crystal & symmetry & functional & result \\
\hline
Mg₃Co₂Ga₃ & #62 & r2SCAN meta-GGA & formation energy -0.13 eV per atom \\
K₃Mn₂USe₆ & #12 & r²SCAN+rVV10 & average QTAIM charge of K 0.79 e; average QTAIM charge of Mn 1.21 e; average QTAIM charge of U 2.03 e; average QTAIM charge of Se -1.13 e \\
ZrSnO4 & I-4m2 & r²SCAN + SOC & valence-band spin splitting 9 meV; conduction-band spin splitting 0.00 meV \\
ZrTi₃C₂Sb₂ & #156 & r2SCAN meta-GGA & free-carrier plasma energy without interband screening 4.66 eV; lowest unscreened intraband plasma energy over electric-field directions 3.46 eV; lowest bulk plasmon energy 18.84 eV; plasmonic FOM (−Re ε/Im ε) at 633 nm 0.18; solar absorptance at zero transmittance 43 %; T_vis of a 10 nm film 31 % \\
Zr₃Ta₂Ga₃ & #193 & r2SCAN meta-GGA & K0 145 GPa \\
La₅Mo₄O₁₆ & #1 & r²SCAN+U & Js 0.10 T \\
Sr₃HfTi₂O₉ & #164 & GW (G0W0@r²SCAN) & calculated min. direct gap 4.41 eV; QP renormalization factor Z_VBM 0.75; QP weight at the CBM 0.76; calculated band gap in the presence of spin-orbit coupling 4.19 eV; calculated direct band gap with SOC 4.39 eV \\
cotunnite hafnium dioxide & - & r2SCAN meta-GGA & electron DOS mass mde 1.1 m0; 300 K effective density of conduction-band states NC 2.7e+19 cm^-3; E_CB2 − E_CB1 0.92 eV; valence-band hole effective mass 1.6 m0; hole DOS mass mdh 2.7 m0; hole effective density of states (Nv) at 300 K 1.1e+20 cm^-3 \\
CdCoPu2O8 & Cmmm & r²SCAN+U & average QTAIM charge of Cd 1.41 e; average QTAIM charge of Co 1.50 e; average QTAIM charge of Pu 2.70 e; average QTAIM charge of O -1.04 e \\
Zr₂VAu & #123 & r2SCAN meta-GGA & plasma frequency ωp 3.19 eV; Fermi-surface rms average of vF 3.13 ×10⁵ m/s; bulk resistivity × electron mean free path 16.1 ×10⁻¹⁶ Ω m²; lowest Drude plasma frequency 2.99 eV; largest principal value of ωp 3.29 eV; resistivity scaling figure of merit ρλ for the best axis 14.9 ×10⁻¹⁶ Ω m² \\
ZrTi₂GaC & #123 & r2SCAN meta-GGA & cell volume per atom 15.7 Å^3/atom \\
TiCo₂Au & #123 & r2SCAN meta-GGA & Co–Au nearest-neighbor distance 2.62 angstrom; Ti–Co nearest-neighbor distance 2.62 angstrom \\